Calculated properties

When LaAgLi (P-6m2) is calculated with PET-OMat-S (machine-learned potential), the volume is 24.8 Å³ per atom.
We ran r2SCAN on Zr3Si3P8 (P-6) (at 15 GPa) and found that its density of states within about 0.4 eV of the Fermi level is 0.294 states/eV per atom.
We ran PET-MAD-S 1.6 (machine-learned potential) on Hf2Ta3C5 (C2/m) (-3% uniaxial strain along [010]) and found that its volume is 11.3 Å³ per atom.
We ran PBE0 on AuI (P4_2/ncm) (biaxial ε∥ = +3%, (001) plane) and found that its calculated smallest direct gap is 3.294 eV.